First-principles data

According to r²SCAN with half a core hole, an O atom (neighbours Ga at 1.86 Å (which has 4 O), Zn at 1.98 Å (4 O), Zn at 2.24 Å (4 O), In at 2.25 Å (5 O); 2.43 Å from the defect) at an O vacancy (charge +2; the missing O was bonded to 2 In, 1 Ga and 1 Zn; nearest metals Ga at 2.1 Å, In at 2.4 Å, Zn at 2.6 Å, In at 2.8 Å and Zn at 3.2 Å) in InGaZnO₄ with an amorphous structure (remark: such values missed their lab check; a learned potential made the glass; includes a lasting rearrangement of the glass) has a shift of the onset of the O K-edge absorption (relative to the same atom without the defect) of 0.13 eV and a shift of the centroid of the O K-edge absorption (relative to the same atom without the defect) of -0.32 eV.
At the r²SCAN+rVV10 level, the etch step (*O)SiF3 + H(g) → *OH + SiF3(g) (H• breaking the last Si-O back bond, from the O side; once the site has reacted with 2 HF) on α-cristobalite SiO2(101) with 4.9 F per nm² (1.63 nm² cell) (remark: this method missed its lab check on barriers; a lower path may exist; semilocal DFT tends to lower or remove radicals' barriers) shows an activation barrier (from the adsorbed state) of 1.53 eV, a transition-state energy (relative to the separated reactants) of 1.47 eV, a reverse barrier (from the adsorbed products) of 1.02 eV and an overall barrier (largest rise from any state to a later one, desorption included) of 1.53 eV.